Calculations on an O atom (bonded to 1 In, 1 Ga and 2 Zn; 3.03 Å from the defect) at an O vacancy (charge 0; the missing O was bonded to 1 In and 3 Zn; nearest metals Zn at 1.6 Å, In at 1.7 Å, Zn at 1.8 Å, Zn at 2.8 Å and Zn at 3.3 Å) in amorphous InGaZnO4 with HSE06 on r2SCAN geometries (remark: such values missed their lab check; a learned potential made the glass; includes a lasting rearrangement of the glass) yield a quadrupole coupling C_Q of ¹⁷O of 2.28 MHz.
With rev-vdW-DF2, we obtain for MoO(CH3)Cl3/Mo(111) (remark: some starts fell apart, so it may be short-lived) a net Bader charge on the adsorbate of -1.89 e, a work function change on adsorption (one adsorbate per 1.2 nm²) of 0.32 eV and a highest harmonic wavenumber of the adsorbate of 3056 cm-1.
Calculations on the reaction Al(N(CH3)2)(EtCp)* → Al(EtCp)* + N(CH3)2* on Al/Ni-terminated NiAl(110) with harmonic transition-state theory on RPBE//rev-vdW-DF2 yield a log10 of the forward rate constant in s⁻¹ (200 °C) of 6.7, a log10 of the forward rate constant in s⁻¹ (300 °C) of 7.8, a log10 of the forward rate constant in s⁻¹ (400 °C) of 8.5 and a log10 of the backward rate constant in s⁻¹ (300 °C, per site at unit coverages) of 9.1.
With r2SCAN+rVV10, we obtain for polar orthorhombic (Pca21) Hf0.5Zr0.5O2 with Ti on 6.25% of the cation sites (ε_biax = +2%, (001) film, one Hf15Zr15Ti2O64 SQS, monodomain, axes: 1 long, 3 along P (P = 0 in fluorite)) (remark: not checked against measurements) a piezoelectric constant d33,f of a clamped film (along its normal) of -6.42 pm/V.
With transition-state theory on rev-vdW-DF2//r2SCAN+rVV10, we obtain for the reaction Hf(OiPr)4 → Hf(OiPr)3* + OiPr* (Hf(OiPr)4 = tetraisopropoxohafnium) at a full inhibitor layer of butanethiol (bound by BuSH → C4H9S* + ½ H2; 6.1 per nm²) on bare Cu(111) surface (10 Pa gas pressure, 1.48 nm² cell) (remark: not checked against measurements; a structure isn't fully relaxed; a surface atom is drawn up, over an unknown barrier; from a constrained structure, not a true saddle; its electronic state is in doubt; with estimated vibrations) a log10 of the rate constant of the reaction from the adsorbed state in s⁻¹ (250 °C) of -28.0.
Calculations on Be-doped polar orthorhombic ZrO2 (Pca2₁) with Be on 6.25% of cation sites and charge-compensating vacancies on 3.12% of O sites (fully relaxed, one Zr30Be2O62 SQS, uniform shift-across (SA) switching path through Pbcm, O passing through the cation planes) with DFT (PBEsol) (remark: not checked against measurements) yield a switching barrier of 128.9 meV per formula unit, an energy of the reversed state relative to the start, with the dopants left in place of 13.8 meV per formula unit and a spontaneous polarization (half the charge switched along c) of 68.1 μC/cm².
Calculations on the reaction [C4H11O3Si]* + Mo(CO)6 → [C4H11O3Si]Mo(CO)5* + CO at a full inhibitor layer of butyltrihydroxysilane (bound by Si(nBu)(OH)3 → SiC4H11O3* + ½ H2; 5.4 per nm²) on bare W(110) surface (10 Pa gas pressure, 1.48 nm² cell) with transition-state theory on rev-vdW-DF2//r2SCAN+rVV10 (remark: not checked against measurements; from a constrained structure, not a true saddle; with estimated vibrations) yield a Arrhenius activation energy of the reaction from the adsorbed state (250 °C) of 4.51 eV, a log10 of the rate constant of the reaction from the adsorbed state in s⁻¹ (250 °C) of -33.5 and a log10 of the reaction probability per collision (250 °C) of -47.6.
Calculations on the CHNC* fragmentation step giving CH* + CN* on an Rh(111) slab with harmonic transition-state theory on rev-vdW-DF2 (remark: this method missed its lab check on barriers) yield a log10 of the forward rate constant in s⁻¹ (200 °C) of 7.7, a log10 of the forward rate constant in s⁻¹ (300 °C) of 8.7, a log10 of the forward rate constant in s⁻¹ (400 °C) of 9.4 and a log10 of the backward rate constant in s⁻¹ (300 °C, per site at unit coverages) of 1.6.
With ωB97M-V//r2SCAN+rVV10, we obtain for O2 adsorbed on silanol-terminated α-quartz SiO2(0001), 9.7 geminal Si–OH nm⁻² (molecular adsorption, coverage 0.70 nm⁻²) (remark: the same calculation in r2SCAN+rVV10 missed its lab check) an adsorption energy (negative if bound) of -0.13 eV.
With r2SCAN with HSE06 band edges, we obtain for a B substitutional on Al (B_Al) in monoclinic ScAl7N8 (Cm, No. 8) (ordered alloy, 4b site with 4 N nearest neighbors at an average distance of 1.89 Å, under the growth conditions most favorable for the defect, Δμ_B = -1.72 eV and Δμ_Al = -2.23 eV relative to the elemental phases) (remark: the host itself is unstable; the chemical potentials are unsure; not checked against measurements) a formation energy with Fermi level at valence band top (charge 0) of 2.12 eV, a formation energy with Fermi level at valence band top (charge -1) of 7.40 eV, a formation energy with Fermi level at valence band top (charge -2) of 13.30 eV and a formation energy with Fermi level in mid gap of 2.12 eV.
With ωB97M-V/SMD//B3LYP-D4, we obtain for the second transition state in the aqueous oxidation of the Ge-Si bond of GeH-Si at a corner of a ten-atom cage cut from silicon and capped with H, as on a (111) face, with Si elsewhere (a cluster model of SiGe) by HO2⁻ (3 further explicit waters, etchant at 1 mol/L, multistep oxidation; at this point: Ge-O forms, Ge-Si breaks and O-O breaks) a Ge-Si Wiberg bond order (bond to the leaving group) of 0.33, an intrinsic atomic orbital charge on the central Ge of -0.29 e, an intrinsic atomic orbital charge on the leaving Si of 0.74 e and a Ge-O Wiberg bond order (forming bond) of 0.15.
Calculations on one I atom filling a single Co vacancy 0.1 Å beneath the Co/Si-terminated (100) facet of CoSi (I moves off-site on relaxation) with rev-vdW-DF2 (remark: metastable, as the impurity lies lower away from the site) yield a height of I above the clean surface's top atoms of 1.80 Å, a displacement of I from the lattice site of 2.35 Å, a distance from I to the nearest Si of 2.66 Å, a distance from I to the nearest Co of 2.77 Å, a Bader charge of I of -0.30 e and a largest displacement of a host atom of 0.22 Å.
With r2SCAN+rVV10, we obtain for CF2 on the Si(100)-(2×1):H surface, one H on every dimer atom (molecular adsorption, coverage 0.85 nm⁻²) (remark: at best metastable, as a reacted form is lower in r2SCAN+rVV10) a deformation energy of the surface of 0.01 eV, a deformation energy of the adsorbate of 0.00 eV, an interaction energy of the deformed adsorbate and surface of -0.21 eV, a nonlocal dispersion term of the adsorption energy of -0.13 eV, a zero-point energy change on adsorption of 0.02 eV and a highest harmonic wavenumber of the adsorbate of 1203 cm-1.
Calculations on the electron-attachment-induced fragmentation of an isolated Ge(OAc)2 molecule into isomerized Ge(OAc)⁻ and OAc with ωB97M-V//ωB97X-D3(BJ) (remark: not checked against measurements) yield a thermochemical threshold energy at 0 K of 3.58 eV.
Calculations on the reaction Ru(EtCp)2 → C14H17Ru* + H* (by C-H scission; Ru(EtCp)2 = bis(ethylcyclopentadienyl)ruthenium) at a full inhibitor layer of chlorotrimethylsilane (bound by SiMe3Cl → SiC3H8Cl* + ½ H2; 1.9 per nm²) on bare Ru(0001) surface (simulation cell cross-section 1.57 nm²) with rev-vdW-DF2//r2SCAN+rVV10 (remark: not checked against measurements; an unconfirmed saddle; other bonds change too; the inhibitors move aside, over an unknown barrier) yield a transition-state energy (relative to the separated reactants) of -1.45 eV and a shift of the transition-state energy by the inhibitor (inhibited less uninhibited surface, each at its best site) of 0.39 eV.
With PBE0-D3(BJ)/SMD//B3LYP-D4, we obtain for the aqueous oxidation of the Si-H bond of Si(OSiH3)3-H (a cluster model of silicon's native oxide) by peracetic acid (3 further explicit waters, etchant at 1 mol/L, multistep oxidation) (remark: this method missed its lab check; in ωB97M-V/SMD it lies below a neighboring minimum, so is no barrier from that side) a Gibbs energy of the first transition state relative to the separated reactants (Si-O forms and H transfer, 25 °C) of 72.4 kJ/mol.
Calculations on interstitial O in Ir (Fm-3m) (under 1 bar each of H2O and H2, if no compound forms) with RPBE on rescaled r2SCAN geometries (remark: the same calculation in r2SCAN missed its lab check on heats of solution) yield a log10 of the solubility in O atoms per host atom (100 °C) of -67.1, a log10 of the solubility in O atoms per host atom (400 °C) of -38.2 and a log10 of the solubility in O atoms per host atom (800 °C) of -24.7.
With transition-state theory on rev-vdW-DF2//r2SCAN+rVV10, we obtain for the reaction SiHCl(g) + H* → SiH2Cl* (insertion in a surface bond) at a surface Si atom at a step's edge on H-covered 4H-SiC(000-1) with bilayer steps (2.62 nm² cell) (remark: not checked against measurements) a log10 of the rate of crossing the barrier in s⁻¹ (from the gas at 1 Torr, per free site, 1100 °C) of 2.8, a log10 of the rate of crossing the barrier in s⁻¹ (from the gas at 1 Torr, per free site, 1350 °C) of 2.7, a log10 of the rate of crossing the barrier in s⁻¹ (from the gas at 1 Torr, per free site, 1600 °C) of 2.7, a log10 of the rate constant of crossing the barrier in s⁻¹ (from the adsorbed state, 1100 °C) of 10.5, a log10 of the rate constant of crossing the barrier in s⁻¹ (from the adsorbed state, 1350 °C) of 10.8 and a log10 of the rate constant of crossing the barrier in s⁻¹ (from the adsorbed state, 1600 °C) of 11.0.
With r2SCAN+rVV10 on rev-vdW-DF2 geometries, we obtain for single In atom on unsupported 1H-phase TaS2 monolayer with one Ta atom removed (remark: this method missed its lab check; noisy, as this method makes the sheet falsely magnetic) a binding energy (at its deepest site, against the free atom, positive if bound) of 5.15 eV and an energy relative to an adatom on the pristine sheet (at its deepest site) of -2.11 eV.
Calculations on a Ga atom (bonded to 4 O at 1.83 to 1.93 Å) in non-crystalline Ga2O3 (defect-free, melt-quenched sample 1) with LAK on r2SCAN geometries (remark: such values missed their lab check; a learned potential made the glass) yield a quadrupole coupling C_Q of ⁷¹Ga of -12.5 MHz.
Calculations on a C atom (bonded to 2 N and C; one of 2 alike) of gaseous bis(N,N'-diisopropylacetamidinato)magnesium (Mg(iPr-amd)2) (single molecule in vacuum) with r2SCAN+rVV10 yield a bond length C-N of 1.33 Å and a bond length C-C of 1.51 Å.
Calculations on gaseous RuO2Cl2 (name: dichlorodioxoruthenium) with ωB97M-V without VV10//ωB97X-D3(BJ) (remark: not checked against measurements) yield a mean static electronic polarizability of 10.7 Å³.
With DFT (r2SCAN), we obtain for an O atom (bonded to 3 In; 3.62 Å from the defect) at interstitial H (charge +1; as a hydroxyl; nearest metals In at 2.5 Å, In at 2.7 Å, Ga at 2.7 Å, In at 2.8 Å and In at 2.9 Å) in amorphous indium gallium zinc oxide with an atomic ratio of In:Ga:Zn = 10:1:1 (remark: not checked against measurements; a learned potential made the glass; includes a lasting rearrangement of the glass; without the cell's charged background, about 0.2 eV higher per unit of positive charge; with the core hole its sign may differ) an initial-state O 1s binding-energy shift (relative to its element's mean in the defect-free film) of -0.50 eV and an initial-state O 1s binding-energy shift (relative to the same atom without the defect) of -0.26 eV.
Calculations on an adlayer of EtCp on Co/Si-terminated CoSi2(110) (cell cross-section 1.62 nm^2) with RPBE//rev-vdW-DF2 (remark: not checked against measurements) yield a mean formation energy per adsorbate (0.6 per nm², against CH4(g) and H2(g)) of 8.22 eV, a mean formation energy per adsorbate (1.2 per nm², against CH4(g) and H2(g)) of 8.38 eV, a mean formation energy per adsorbate (1.9 per nm², against CH4(g) and H2(g)) of 8.63 eV, a mean formation energy per adsorbate (2.5 per nm², against CH4(g) and H2(g)) of 8.75 eV, a mean formation energy per adsorbate (3.1 per nm², against CH4(g) and H2(g)) of 9.00 eV and a mean formation energy per adsorbate (4.9 per nm², against CH4(g) and H2(g)) of 9.37 eV.
With PBEsol + dilute-defect thermodynamics with r2SCAN vibrations, we obtain for interstitial Si (Si_i) in rhombohedral calcium disilicide (R-3m, No. 166) (most favourable hollow-site position identified, excluding dumbbell configurations) (remark: not checked against measurements) a log10 of the equilibrium concentration per lattice site at 400 °C (stoichiometric crystal) of -11.1, a log10 of the equilibrium concentration per lattice site at 400 °C (0.2 at.% excess Ca) of -16.1 and a log10 of the equilibrium concentration per lattice site at 400 °C (0.2 at.% excess Si) of -9.3.
Calculations on gaseous TaClBr⁺ (triplet, cation of: bromochlorotantalum) with ωB97M-V//ωB97X-D3(BJ) (remark: the singlet is spin-contaminated, so the true gap is probably about twice this) yield an electronic energy of the singlet relative to the triplet of 0.14 eV.
Calculations on the reaction Hf* + 4 F* + 2 SiBr4(g) → Hf vacancy + HfF2Br2(g) + 2 SiFBr3(g) at a top Hf atom (originally bonded to already come out onto the surface, 6.3 Å from its site, and has 6 F) on surface-fluorinated monoclinic HfO2(-111) (F coverage: 18.3 atoms/nm²) (reconstructed surface, 1.31 nm² cell) with r2SCAN+rVV10 (remark: this method missed its lab check on which materials etch; the surface has many rebuilt forms, and lower ones may exist; the surface is metastable, as it has a lower form) yield an overall reaction energy per atom removed of 2.12 eV.
Calculations on adsorbed O2 on Al/Rh-terminated RhAl(110) with detailed balance with unit sticking on optB88-vdW//rev-vdW-DF2 (remark: the same calculation in rev-vdW-DF2 missed its lab check on binding energies; some starts fell apart, so it may be short-lived) yield a log10 of the desorption rate constant in s⁻¹ (200 °C) of -0.6, a log10 of the desorption rate constant in s⁻¹ (300 °C) of 2.4 and a log10 of the desorption rate constant in s⁻¹ (400 °C) of 4.4.
With r2SCAN+rVV10+SOC, we obtain for freestanding 1T-HfS2 monolayer with one Hf vacancy (remark: such values missed their lab check) a transition level above valence band (0/-2) of 1.15 eV, a transition level below conduction band (0/-2) of 0.41 eV and a transition level relative to the vacuum level (0/-2) of -5.49 eV.
With PBEsol on r2SCAN+rVV10 geometries, we obtain for Ge-doped rutile TiO2 (1 Ge replacing Ti in 8 formula units) (film orientation: (001), biaxial strain: 0%, space group: C2/m, axes: ideal rutile cell with a ≤ b) (remark: not checked against measurements) a mean Born effective charge of Ti along a of 6.06 e, a mean Born effective charge of Ti along b of 6.06 e, a mean Born effective charge of Ti along c of 7.37 e, a mean Born effective charge of Ge along a of 4.86 e, a mean Born effective charge of Ge along b of 4.86 e and a mean Born effective charge of Ge along c of 5.39 e.
Calculations on S on Ge's site in free-standing monolayer GeS (puckered) with hybrid DFT (HSE06) (remark: the same atoms are lower as another defect; such sites, shapes and spins missed their lab check) yield a net spin moment (charge +2) of 0.0 μB, a net spin moment (charge +1) of 1 μB, a net spin moment (charge 0) of 0.0 μB, a net spin moment (charge -1) of 1 μB and a net spin moment (charge -2) of 0.0 μB.
Calculations on the gas-phase dissociative ionization e⁻ + ZrCl2(NEt2) → ZrCl(NEt2)⁺ (rearranged) + Cl + 2 e⁻ with PBE0-D3(BJ)//ωB97X-D3(BJ) (remark: not checked against measurements) yield a thermochemical threshold energy at 0 K of 11.10 eV.